Computed values

We ran r2SCAN on orthorhombic BaSr3Cu8(BO3)8 in #16 and found that its electron effective mass m_n* (density of states) is 7.3 m0, its effective conduction band density of states (300 K) is 4.9e+20 per cm³, its gap to the next-higher conduction band in the same spin channel is 0.00 eV, its hole effective mass is 5.1 m0, its valence band DOS mass is 6.9 m0 and its 300 K effective density of valence-band states N_V is 4.5e+20 per cm³.

When Sr2Ir3In5 in Cmc21 is calculated with r2SCAN, the 5d-projected electron count per Ir site in the occupied bands is 8.3, the DOS-weighted average of E − E_F over occupied Ir 5d states is -2.03 eV, the 5s-projected electron count per In site in the occupied bands is 1.2, the DOS-weighted average of E − E_F over occupied In 5s states is -5.64 eV, the 5p-projected electron count per In site in the occupied bands is 2.1 and the DOS-weighted average of E − E_F over occupied In 5p states is -2.96 eV.